First-principles data

DFT (r2SCAN) run on cubic HfTcRhSn [No. 216] finished: solar absorptance α_s (opaque) = 49 %, fraction of daylight transmitted by a 10-nm-thick film = 19 %, mean interband ε″ (800–2500 nm) = 13
DFT (r2SCAN) run on monoclinic NaCuZrTe₂S [No. 12] finished: solar absorptance α_s (opaque) = 65 %, fraction of daylight transmitted by a 10-nm-thick film = 36 %, width of the hyperbolic frequency range = 0.22 eV, mean interband ε″ (800–2500 nm) = 3.8
DFT (r2SCAN) run on hexagonal CaAuSb [No. 194] finished: solar absorptance α_s (opaque) = 53 %, fraction of daylight transmitted by a 10-nm-thick film = 20 %, width of the hyperbolic frequency range = 0.00 eV, mean interband ε″ (800–2500 nm) = 8.2
r2SCAN+rVV10 run on tetragonal In₄GeSb₂Po [No. 121] finished: solar absorptance α_s (opaque) = 59 %, fraction of daylight transmitted by a 10-nm-thick film = 33 %, width of the hyperbolic frequency range = 0.00 eV, mean interband ε″ (800–2500 nm) = 4.7